Calculations on InTe [R3m, rhombohedral] with r2SCAN+D3(BJ) yield a hole effective mass (harmonic mean over directions) of 0.156 m0. In the lab, InTe (tetragonal, I4/mcm) shows a hole mass of 0.26 m_e. With PBEsol+D3(BJ), we obtain for the (11-20) surface of InGaP2 [P3m1, trigonal] (film thickness 6.0 Å) an EA of 4.4 eV. Calculations on Mg7ZnS8 [P3m1, trigonal] with GGA-PBE yield a formation energy from the elements of -1.3 eV atom⁻¹. With PBEsol+D3(BJ), we obtain for HgZnSeTe [R3m] a cell volume per atom of 27 Å³/atom. Calculations on YScGa2N4 [P2/m, monoclinic] with SevenNet-l3i5 (machine-learned potential) yield a cell volume per atom of 12 Å³/atom. With r2SCAN+SOC, we obtain for Si5CSn4 [P1, triclinic] a cell volume per atom of 23 Å³/atom. Calculations on Sc6GaTe2 [P-62m, hexagonal] with r²SCAN yield a cell volume per atom of 23 Å³/atom. With PBE+D3(BJ), we obtain for a 2D sheet of InGaS2 [P-3m1, trigonal] (2-layer slab) a hole effective mass (harmonic mean over directions) of 4.442 m0.